Simulation summary

According to DD-r2SCAN, N_O in monoclinic HfO2 (3-fold Hf-coordinated O site, mean distance 2.08 Å, total magnetic moment 1 μB for q = +2 and 0 μB for q = +1, metastable configuration for q = +1) (remark: it has rearranged away from the named sites; one charge is never the lowest (negative U)) has an offset ΔQ of the potential energy curve minima for charge states +2 and +1 of 4.72 amu^½ Å and a max. atomic displacement, +2/+1 of 0.44 Å.